Cd2SnSiN4 [No. 7] was studied in PBE, where its harmonic average of the effective mass of holes over crystal directions equals 0.433 m_e. KY2CuS4 [Cmcm] was studied in PBEsol, where its harmonic average of the effective mass of holes over crystal directions equals 0.639 m_e. When unstrained SiC (α, hexagonal, P63mc) is measured, the hole mass is 1 m_e. 33R-SiC [R3m] (-3% uniaxial strain along [11-20]) was studied in PBEsol, where its harmonic average of the effective mass of holes over crystal directions equals 0.672 m_e, its elastic strain energy equals 14.36 meV atom⁻¹ and its uniaxial stress (+ tensile, − compressive) equals -15.04 GPa. In the lab, unstrained SnSe (orthorhombic, distorted NaCl, Pnma) shows a hole mass of 0.15 m_e. Within LDA, alpha-tin(II) selenide (+1.5% uniaxial deformation along [010]) (remark: doubtful) is found to have a harmonic average of the effective mass of holes over crystal directions of 0.226 m_e.